Computed values

Crystal	System	Method	Remark	Smallest bonded O–Si distance [Å]	Longest O–Si bond [Å]	O–Al bond length to the adsorbate [Å]
am-SiO2 with a surface F concentration of 4.1 at./nm²	surface O atom (bonded to 2 Si, and to Al of the adsorbate; 0.6 Å below the adsorbate-free surface's top heavy atom) beside intact adsorbed AlCl3, coverage 0.69 per nm²	r2SCAN+rVV10	one small patch, and a learned potential made the glass; the surface is metastable, as it has a lower form	1.68	1.70	1.97